1. amorphous 2:1:1 indium-gallium-zinc oxide, O atom (bonded to 4 In; 2.73 Å from the defect) at an O vacancy (charge 0; the missing O was bonded to 3 In and 1 Zn; nearest metals Zn at 1.8 Å, In at 1.9 Å, In at 2.1 Å, In at 2.2 Å and In at 3.6 Å): HSE06 on r²SCAN geometries (remark: such values missed their lab check; a learned potential made the glass; includes a lasting rearrangement of the glass) ¹⁷O quadrupolar coupling constant C_Q 4.25 MHz